4H-SiC (space group No. 186), interstitial B atom (B_i), net spin 0 μB at charge +1 and 1 μB at charge 0, in a metastable form at charge +1 by HSE (remark: one charge is never the lowest (negative U); from an extrapolated curve; such barriers missed their lab check, and real ones can be far lower) → classical activation energy for hole capture at charge 0, from the CC diagram 0.97 eV
alpha-Al2O3 (space group R-3c), Fe on Al's site, net spin 3 μB at charge +2 and 2 μB at charge +1 by r²SCAN (remark: such barriers missed their lab check, and real ones can be far lower) → classical activation energy for hole capture at charge +1, from the CC diagram 0.05 eV, ΔEb for h⁺ capture (Marcus), initial charge state +1 0.05 eV
baddeleyite-type HfO2, N atom occupying an O lattice site (NO), on the O site with 3 Hf neighbours at a mean 2.08 Å, net spin 1 μB at charge +2 and 0 μB at charge +1, in a metastable form at charge +2 by HSE (remark: one charge is never the lowest (negative U); such barriers missed their lab check, and real ones can be far lower) → classical barrier for electron capture at charge state +2 (configuration-coordinate diagram) 1.65 eV, Marcus barrier for conduction-band electron capture by the +2 charge state 1.45 eV
GaN, Ca-vacancy pair (CaGa–VN), net spin 0 μB at charge +2 and 1 μB at charge +1 by HISS (remark: from an extrapolated curve; such barriers missed their lab check, and real ones can be far lower) → classical barrier for electron capture at charge state +2 (configuration-coordinate diagram) 0.95 eV
β-Ga2O3 (space group C2/m), As on O's site, on the O site with 3 Ga neighbours at a mean 1.91 Å, net spin 1 μB at charge +2 and 0 μB at charge +1, in a metastable form at charge +1 by DD-r2SCAN (remark: one charge is never the lowest (negative U); the host also self-traps holes; such barriers missed their lab check, and real ones can be far lower) → classical activation energy for hole capture at charge +1, from the CC diagram 0.78 eV, ΔEb for h⁺ capture (Marcus), initial charge state +1 0.64 eV
beta-Si3N4, P atom occupying a N lattice site (PN), on the N site with 3 Si neighbours at a mean 1.74 Å, net spin 1 μB at charge -1 and 0 μB at charge -2, in a metastable form at charge -1 by HSE (remark: one charge is never the lowest (negative U); such barriers missed their lab check, and real ones can be far lower) → classical barrier for electron capture at charge state -1 (configuration-coordinate diagram) 0.23 eV, Marcus barrier for conduction-band electron capture by the -1 charge state 0.30 eV, ΔEb for h⁺ capture (Marcus), initial charge state -2 1.77 eV
α-quartz SiO2, Ir atom occupying a Si lattice site (IrSi), net spin 2 μB at charge +1 and 3 μB at charge 0, in a metastable form at charge +1 by r²SCAN (remark: from an extrapolated curve; such barriers missed their lab check, and real ones can be far lower) → classical activation energy for hole capture at charge 0, from the CC diagram 0.01 eV
Si, C-H pair (C_Si–H_i), net spin 1 μB at charge 0 and 0 μB at charge -1 by r²SCAN (remark: one charge would lose its carrier to a band; from an extrapolated curve; such barriers missed their lab check, and real ones can be far lower) → classical activation energy for hole capture at charge -1, from the CC diagram 1.01 eV
InGaZnO4 (space group No. 10), Hf-vacancy pair (HfIn–VO), with its cations ordered, on the In site with 6 O neighbours at a mean 2.19 Å and the O site with 1 Ga + 3 In neighbours at a mean 2.15 Å, net spin 0 μB at charge +3 and 1 μB at charge +2 by DD-r2SCAN (remark: one charge is never the lowest (negative U); the pair isn't bound at some charges; such barriers missed their lab check, and real ones can be far lower) → classical activation energy for hole capture at charge +2, from the CC diagram 1.04 eV
monoclinic ZrO2, S atom occupying an O lattice site (SO), on the O site with 3 Zr neighbours at a mean 2.09 Å, net spin 1 μB at charge +3 and 0 μB at charge +2, in a metastable form at charge +2 by DD-r2SCAN (remark: it has rearranged away from the named sites; one charge is never the lowest (negative U); the host also self-traps holes; such barriers missed their lab check, and real ones can be far lower) → classical activation energy for hole capture at charge +2, from the CC diagram 0.04 eV, ΔEb for h⁺ capture (Marcus), initial charge state +2 0.02 eV